First-principles data

With transition-state theory on r2SCAN+rVV10, we obtain for the reaction MoO2Cl2 → MoO2Cl* + Cl* at a full inhibitor layer of (dimethylamino)trimethylsilane (bound by SiMe3(NMe2) + F* → C2H6N* + SiC3H9F; 2.5 per nm²) on amorphous HfO2 with a surface F density of 6.7 nm⁻² (1.19 nm² cell, gas at 10 Pa) (remark: not checked against measurements; from a constrained structure, not a true saddle; one patch of a glass that a learned potential made; the product can fall back, so it assumes a further step that takes 1 s; the slab has a lower form; with estimated vibrations) a log10 of the site-normalized net reaction rate in s⁻¹ at 250 °C, with competing channels neglected of -1.7, a log10 of the site-normalized net reaction rate in s⁻¹ at 400 °C, with competing channels neglected of -4.3 and a log10 of the site-normalized net reaction rate in s⁻¹ at 550 °C, with competing channels neglected of -5.9.